Q: What does HSE06+D3(BJ)//r2SCAN+rVV10 give for a 6-atom Au cluster on α-cristobalite SiO2(101) with 4.9 single silanols per nm² (unreacted with the surface) (remark: the same calculation in r2SCAN+rVV10 missed its lab check; the flat form isn't level)?
A: The energy of the heaped or upright form less the flat-lying form is -0.43 eV.

Q: What does ωB97M-V//ωB97X-D3(BJ) give for the gas-phase reaction Al(CH3CH(CH3)O)(CH3)2 + Si(OCH3)(OSiH3)3 → Al(OSi(OSiH3)3)(CH3)2 + CH3CH(CH3)OCH3 (second reactant: a molecular model of a methoxy group; surface modeled: silica) (remark: not checked against measurements; the new group bends back onto the metal, which a surface may not allow)?
A: The ΔH_rxn at 298 K is -44.5 kJ/mol, the Gibbs free energy of reaction at 100 °C and 1 bar is -27.6 kJ/mol, the Gibbs free energy of reaction at 200 °C and 1 bar is -24.7 kJ/mol, the Gibbs free energy of reaction at 300 °C and 1 bar is -22.0 kJ/mol and the Gibbs free energy of reaction at 400 °C and 1 bar is -19.7 kJ/mol.

Task: estimate the PBEsol result for C15 SrPd2 (r²SCAN geometry).
Answer: specific Sharvin conductance, (001) plane 0.314 ×10¹⁵ S/m², specific Sharvin conductance, (110) plane 0.313 ×10¹⁵ S/m² and specific Sharvin conductance, (111) plane 0.316 ×10¹⁵ S/m²

Task: estimate the optB88-vdW//rev-vdW-DF2 result for the reaction HCl* → Cl* + H* on Ni/Si-terminated NiSi(111) precovered with 3.5 Cl per nm² (1.16 nm² of surface per periodic cell) (remark: the same calculation in rev-vdW-DF2 missed its lab check on clean surfaces' barriers; the layer rearranges into a higher form than its reference, and a lower one may exist).
Answer: reverse barrier height, E_b,rev, from products at infinite separation on the surface 1.22 eV

Task: estimate the LDA result for polar Pca2₁ ZrO2 containing Zn on 3.12% of cation sites together with compensating O-site vacancies on 1.56% of O sites (single-domain (111) epitaxial film at +2% in-plane biaxial strain, single Zr31ZnO63 SQS, 1 ∥ long axis, 3 ∥ polarization defined relative to the fluorite phase) (remark: not checked against measurements).
Answer: elastic tensor component C11 303 GPa, elastic tensor component C22 365 GPa, elastic tensor component C33 368 GPa, elastic tensor component C23 122 GPa, elastic tensor component C13 95 GPa and elastic tensor component C12 120 GPa

Q: What does r2SCAN with HSE06 band edges give for nitrogen replacing oxygen (N_O) in t-HfO2 (remark: the host's gap may be too narrow; this method missed its lab check)?
A: The (-1/+1) thermodynamic transition level above the valence band edge is 2.25 eV and the (-1/+1) thermodynamic transition level below the conduction band edge is 4.11 eV.

Task: estimate the LAK on r2SCAN geometries result for an O atom (bonded to 2 In and 1 Ga; 2.97 Å from the defect) at interstitial H (charge -1; as H on metal; nearest metals Ga at 1.6 Å, Zn at 2.0 Å, Ga at 2.8 Å, In at 3.0 Å and Ga at 3.3 Å) in non-crystalline InGaZnO4 (remark: such values missed their lab check; a learned potential made the glass; usually not the lowest form at this charge; includes a lasting rearrangement of the glass).
Answer: ¹⁷O QCC (C_Q) 5.46 MHz

Task: estimate the r2SCAN+rVV10 result for the reaction N-H* + HfCp(NMe2)3 → N-Hf(NMe2)3* + CpH (HfCp(NMe2)3 = (cyclopentadienyl)tris(dimethylamido)hafnium) on AlN(0001), with NH2 on three in four of the top Al atoms and NH3 on the rest (1.00 nm² cell) (remark: not checked against measurements; other bonds change too; the polar slab has an unscreened field).
Answer: energy of the separated products relative to the separated reactants 0.68 eV

Q: What does r2SCAN-D4//PBE0-D3(BJ) give for the gas-phase reaction Ni(dmae)2 → Ni(dmae) + dmae (dmae: 2-dimethylaminoethoxo) (remark: not checked against measurements; a ground state's spin is unsure)?
A: The DH_298 (bond dissociation enthalpy) is 428.8 kJ/mol.

Task: estimate the rev-vdW-DF2//r2SCAN+rVV10 result for the reaction GaCl2* + F* + SiCl4(g) → GaCl3* + SiFCl3(g) at a top Ga atom (originally bonded to 5 F) on GaF3 in the amorphous phase (simulation cell with a 1.39 nm² cross-section parallel to the surface) (remark: not checked against measurements; a state may be metastable; one site of one small amorphous model).
Answer: reaction energy of the ligand's uptake -0.44 eV

Task: estimate the HSE06 on r2SCAN geometries result for an O atom (bonded to 3 In; 3.03 Å from the defect) at an O vacancy holding one H (charge +1; as H on metal; the missing O was bonded to 3 In; nearest metals In at 1.9 Å, In at 2.0 Å, In at 2.9 Å, In at 3.6 Å and In at 3.7 Å) in non-crystalline In2O3 (remark: such values missed their lab check; a learned potential made the glass).
Answer: ¹⁷O QCC (C_Q) 5.12 MHz

Task: estimate the r²SCAN result for Al→Rh substitution (Al in place of Rh) at the Σ3 (112)[1-10] symmetric tilt GB in CsCl-structure RhAl (Rh-site substitution 1.4 Å off the boundary plane, one antisite per 0.87 nm² of boundary) (remark: not checked against measurements).
Answer: impurity segregation energy with respect to a substitutional lattice site in bulk RhAl (negative if bound) -1.30 eV

Q: What does PBEsol give for a 4-atom W cluster on TiN(111), with a full layer of O in the places of the next N, and H on one O in three (unreacted with the surface) (remark: the same calculation in r2SCAN+rVV10 missed its lab check; a much lower form may have been missed; rests on an intact structure that is metastable against reacting with the surface; the flat form may be barely stable, or a saddle; an idealized termination)?
A: The energy of the heaped or upright form less the flat-lying form is -4.55 eV.

Q: What does PBEsol ΔSCF on r2SCAN+rVV10 geometries give for a surface Si atom (bonded to 3 Si, and to Cl of the adsorbate; 0.4 Å below the adsorbate-free surface's top heavy atom; one of 2 alike) beside intact adsorbed GaCl3 on adsorbate-free Si(100) with buckled Si-Si dimers in a p(2×2) arrangement (θ = 0.85 nm⁻²) (remark: its lab check passed, but had no case like this; partly dissociated, with a bond stretched by over 18%; at best metastable, as a reacted form is lower)?
A: The Si 2p3/2 XPS binding energy referred to the vacuum level of the surface before adsorption and calibrated to a single measured peak is 104.97 eV and the ΔE_B(Si 2p3/2) relative to the substrate line is 0.63 eV.

Task: estimate the harmonic transition-state theory on r2SCAN+rVV10//rev-vdW-DF2 result for AlClF* dissociation to AlF* + Cl* on the (110) face of the γ phase of TiAl, Al-terminated (remark: the same calculation in rev-vdW-DF2 missed its lab check on barriers; the slab's lower magnetic state isn't used).
Answer: base-10 logarithm of the forward reaction rate constant in s⁻¹ at 200 °C 7.1, base-10 logarithm of the forward reaction rate constant in s⁻¹ at 300 °C 8.2, base-10 logarithm of the forward reaction rate constant in s⁻¹ at 400 °C 8.9 and log10 of the site-normalized backward rate constant in s⁻¹ at unit coverages, 300 °C 11.7

Task: estimate the transition-state theory on HSE06-D3(BJ)//r2SCAN+rVV10 result for the reaction SiH2Cl2(g) → SiH2Cl* + Cl* (dissociative adsorption; SiH2Cl goes to the Ge atom and Cl to the Si atom) at the two atoms of one dimer (bare Si and bare Ge) on otherwise H-terminated Si(001)-(2×1) (cell cross-section 2.36 nm² parallel to the surface) (remark: r2SCAN+rVV10 missed its lab check on barriers).
Answer: common logarithm of the rate constant in s⁻¹ for the adsorbed reactant to cross the barrier at 800 °C 11.2 and common logarithm of the rate constant in s⁻¹ for the adsorbed reactant to cross the barrier at 1000 °C 11.3

Q: What does RPBE ΔSCF on r2SCAN+rVV10 geometries give for a Ta atom (in Cl4Ta; bonded to 4 Cl, and to 2 O of the surface) of reacted TaCl5 (split into Cl4Ta (on Mo and O) and Cl (on Mo)) on Mo(110)-(2×1) with 0.5 ML of O in threefold hollow sites (θ = 0.89 nm⁻²) (remark: its lab check passed, but had no case like this; its calibration, in a metal, may not carry over; other products may be lower; less sure for a transition metal in a compound)?
A: The binding energy E_b of the tantalum 4f7/2 level with respect to the Fermi energy after calibration to one experimental line is 24.93 eV.

Q: What does r2SCAN+rVV10 give for an N atom (bonded to O, and to 3 Ru of the surface) of intact adsorbed NO on bare Ru(0001) surface (θ = 0.99 nm⁻²)?
A: The d_N-O is 1.22 Å, the length of the shortest bond from nitrogen to surface ruthenium is 2.02 Å, the d_max(N–Ru_surf) is 2.03 Å and the height h above the top non-H atom of the adsorbate-free slab is 1.3 Å.

Task: estimate the r²SCAN result for polar orthorhombic HfO2 (space group Pca2_1) with 6.25% of the cations replaced by Nb and 3.12% of the anions replaced by N (unstressed, disorder represented by a single Hf30Nb2O62N2 quasirandom cell) (remark: not checked against measurements).
Answer: calculated electronic band gap (counting any defect levels) 3.58 eV

Q: What does ωB97M-V//ωB97X-D3(BJ) give for the gas-phase dissociation SiCl3(OiPr)⁻ → SiCl3⁻ + OiPr (remark: not checked against measurements)?
A: The energy of dissociation at 0 K is 2.44 eV.

Task: estimate the B2GP-PLYP-D3(BJ)//ωB97X-D3(BJ) result for cleavage of the InFCl–F bond in gas-phase InF2Cl (remark: not checked against measurements).
Answer: bond dissociation energy at 0 K 4.36 eV

Q: What does r²SCAN give for oxygen vacancy in TiN(001)/a-SiO2/TiN(001) stack (+1.7 O/nm²) (1.9 Å from the terminating plane of the electrode at interface 2, local bonding 1 Si + 1 Ti, density per area 8.6×10¹³ cm⁻²) (remark: one site in one model; not checked against measurements)?
A: The defect formation energy at the electrode Fermi level, referenced to O2 molecules is 5.19 eV, the gettering energy of this site's O into the electrode on an inner N site, the N moving towards the interface or into it (negative if exothermic) is 3.31 eV, the energy to transfer this site's O onto an already vacant N site of the electrode (negative if energetically favourable) is 0.50 eV and the energy change on moving this site's O atom to the closer interface (negative if energetically favorable) is 0.90 eV.

Task: estimate the RPBE//rev-vdW-DF2 result for Al(N(CH3)2)2(acac) adsorbed on Al-terminated RuAl(100) (acac: acetylacetonate) (remark: the same calculation in rev-vdW-DF2 missed its lab check on binding energies).
Answer: harmonic ΔG_ads at 200 °C, 10 Pa 0.60 eV, harmonic ΔG_ads at 300 °C, 10 Pa 0.96 eV and harmonic ΔG_ads at 400 °C, 10 Pa 1.32 eV

Task: estimate the PBE0-D3(BJ)//ωB97X-D3(BJ) result for gaseous MoHCl4 (name: tetrachlorohydridomolybdenum) (remark: not checked against measurements).
Answer: vertical IP 8.83 eV, adiabatic ionization potential with rearrangement of the cation 8.14 eV, VEA 2.82 eV, EA_adiab 3.44 eV and vertical detachment energy of the anion 3.85 eV